Simulation summary

With GGA-PBE, we obtain for Sc3Al2N5 (R-3m) (+2.4% biaxial strain in the (0001) plane, other dimensions held) a hole effective mass (harmonic mean over directions) of 0.447 mₑ, a strain energy Es of 19.01 meV/atom and an average in-plane normal stress (+ tensile, − compressive) of 11.95 GPa. Calculations on GeSi2N4 (No. 6) ((001) plane strained biaxially by +1.2%) with GGA-PBEsol yield a hole effective mass (harmonic mean over directions) of 1.105 mₑ, a strain energy Es of 3.896 meV/atom and an average in-plane normal stress (+ tensile, − compressive) of 4.784 GPa. With GGA-PBE, we obtain for TaNb3N4 (Pmm2) (remark: doubtful) a hole effective mass (harmonic mean over directions) of 0.185 mₑ. With PBE+D3(BJ), we obtain for Cd3Ga2SnO8 (No. 8) ((001) plane strained biaxially by +2.4%) (remark: doubtful) a hole effective mass (harmonic mean over directions) of 1.330 mₑ. With DFT-LDA, we obtain for half-Heusler ScNiSb (remark: doubtful: the gap is so narrow that the bands may be inverted) a hole effective mass (harmonic mean over directions) of 0.364 mₑ. Calculations on WMoSe2Te2 (P3m1) (-1% biaxial strain in the (0001) plane) with PBE+rVV10L yield a hole effective mass (harmonic mean over directions) of 1.148 mₑ. Calculations on ordered Ga0.625Al0.375Se (No. 156) with DFT-LDA yield a hole effective mass (harmonic mean over directions) of 0.277 mₑ. With DFT-LDA, we obtain for SrSc2SnO6 (R32) (remark: doubtful) a hole effective mass (harmonic mean over directions) of 0.762 mₑ. With PBE+D3(BJ), we obtain for Zn6S2Se3Te (No. 8) (uniaxially strained by -3.6% along [010], zero transverse strain) (remark: doubtful) a hole effective mass (harmonic mean over directions) of 0.465 mₑ. With GGA-PBEsol, we obtain for ordered Hg0.4Zn0.6S0.8Se0.2 (No. 160) a hole effective mass (harmonic mean over directions) of 0.173 mₑ. With optB86b-vdW, we obtain for ordered SrZr0.5Ti0.5O3 (No. 53) (remark: doubtful) a hole effective mass (harmonic mean over directions) of 8.751 mₑ. With r²SCAN+rVV10, we obtain for a two-dimensional (2D) nanosheet of Bi5SbTe9 a hole effective mass (harmonic mean over directions) of 0.952 mₑ. With PBE+D3, we obtain for CdSnO3 (Pnma) a hole effective mass (harmonic mean over directions) of 2.057 mₑ. With GFN1-xTB (tight binding), we obtain for WMo3S6Se2 (Cm) (+4.5% biaxial strain in the (100) plane) (remark: doubtful: it relaxed to a cell whose proportions differ from the given one's by over 8%) a hole effective mass (harmonic mean over directions) of 0.842 mₑ, a strain energy Es of 40.17 meV/atom and an average in-plane normal stress (+ tensile, − compressive) of 7.359 GPa. With LAK, we obtain for Ge2SiN4 (No. 6) a hole effective mass (harmonic mean over directions) of 1.553 mₑ. With r²SCAN, we obtain for Mg3Zn2O5 (R-3m) (-4.5% biaxial strain in the (0001) plane) a hole effective mass (harmonic mean over directions) of 1.169 mₑ. Calculations on ordered GeS0.25Se0.75 (No. 9) with DFT-LDA yield a hole effective mass (harmonic mean over directions) of 1.609 mₑ. With DFT-LDA, we obtain for 3C-SiC (F-43m) (+2.4% uniaxial strain along [001]) a hole effective mass (harmonic mean over directions) of 0.503 mₑ. Experiment gives unstrained SiC (3C, F-43m) a hole mass of 0.45 m_e. With RPBE, we obtain for ordered In0.4Al0.6P0.4As0.6 (No. 160) a hole effective mass (harmonic mean over directions) of 0.219 mₑ. With GGA-PBEsol, we obtain for RbAlO2 (Fd-3m) (-0.8% biaxial strain in the (111) plane) (remark: doubtful) a hole effective mass (harmonic mean over directions) of 1.674 mₑ. Calculations on HgZrTa2O8 (No. 8) with GGA-PBEsol (remark: doubtful) yield a hole effective mass (harmonic mean over directions) of 2.152 mₑ. With GLLB-SC, we obtain for ilmenite CdTiO3 (remark: doubtful) a hole effective mass (harmonic mean over directions) of 1.603 mₑ. Calculations on Cu3In2AlO6 (No. 12) ((010) plane strained biaxially by +1.5%) with GGA-PBE (remark: doubtful) yield a hole effective mass (harmonic mean over directions) of 1.249 mₑ. Calculations on cubic perovskite SrSnO3 (at 5 gigapascals) with r²SCAN (remark: doubtful) yield a hole effective mass (harmonic mean over directions) of 1.009 mₑ. With LDA+U, we obtain for TaSbO5 (Amm2) a hole effective mass (harmonic mean over directions) of 1.997 mₑ. With r²SCAN, we obtain for Li2SbNbO6 (No. 148) (under uniaxial strain of -1% in the [11-20] direction) (remark: doubtful) a hole effective mass (harmonic mean over directions) of 2.048 mₑ. Calculations on Li3Bi2PS6 (No. 164) with DFT-LDA (remark: doubtful) yield a hole effective mass (harmonic mean over directions) of 2.136 mₑ. With DFT-LDA, we obtain for ScLa2InO6 (No. 146) a hole effective mass (harmonic mean over directions) of 1.470 mₑ. With DFT-LDA, we obtain for CuAu-ordered GaP0.5As0.5 a hole effective mass (harmonic mean over directions) of 0.148 mₑ. With GGA-PBEsol, we obtain for Pb2AlTaO6 (P4/mmm) a hole effective mass (harmonic mean over directions) of 0.459 mₑ, an isotropic shear modulus μ (Hill approximation) of 110.0 GPa, a Hill Young's modulus EH of 276.7 GPa, a stiffness matrix element C11 of 362.6 GPa and a stiffness matrix element C12 of 111.5 GPa. With GGA-PBEsol, we obtain for Li2Co3TaO8 (No. 166) (uniaxially strained by +2% along [0001], zero transverse strain) a hole effective mass (harmonic mean over directions) of 2.471 mₑ, a strain energy Es of 2.549 meV/atom and a uniaxial stress σ (positive in tension) of 4.786 GPa. Calculations on SnGe2O6 (No. 5) ((001) plane strained biaxially by +1.2%) with TPSS (remark: doubtful) yield a hole effective mass (harmonic mean over directions) of 4.902 mₑ.